{"compound": "BaP₂RhRu", "space_group": "I-4m2, no. 119", "system": "neutral ruthenium-site vacancy (VRu), 25-atom cell, from the pure elements", "method": "r²SCAN", "defect formation energy [eV]": 2.11}
{"compound": "BaPdTe", "space_group": "P-6m2, no. 187", "system": "neutral barium-site vacancy (VBa) (site 2 of 2), 36-atom cell, from the pure elements", "method": "SevenNet-0 (machine-learned potential)", "defect formation energy [eV]": 3.00}
{"compound": "AgIn₂Nb", "space_group": "P4/mmm, no. 123", "system": "neutral indium-site vacancy (VIn), 32-atom cell, from the pure elements", "method": "MACE-MPA-0 (machine-learned potential)", "defect formation energy [eV]": 1.30}
{"compound": "GaAlBAs3", "space_group": "Imm2", "system": "neutral Al-on-Ga antisite, 54-atom cell, from the pure elements", "method": "MACE-MPA-0 (machine-learned potential)", "defect formation energy [eV]": -0.27}
{"compound": "HgMgTe₆Zn₄", "space_group": "Cm, no. 8", "system": "neutral copper in an interstitial position (Cuᵢ), 36-atom cell, from the pure elements", "method": "PBEsol", "remark": "doubtful", "defect formation energy [eV]": 1.61}
{"compound": "S₃SeSnTi", "system": "neutral titanium-site vacancy (VTi) in a sheet, 36-atom cell, from the pure elements", "method": "HSE06", "remark": "doubtful: it includes the strain energy of another functional's geometry", "defect formation energy [eV]": 4.87}
{"compound": "NaCaCrH6", "space_group": "F-43m", "system": "neutral Ca vacancy, 36-atom cell, from the pure elements", "method": "PBEsol", "defect formation energy [eV]": 5.53}
{"compound": "TiMo2GaC2", "space_group": "P63/mmc", "system": "neutral Ga-on-Ti antisite, 48-atom cell, from the pure elements", "method": "LDA", "remark": "doubtful: it includes the strain energy of another functional's geometry", "defect formation energy [eV]": 5.40}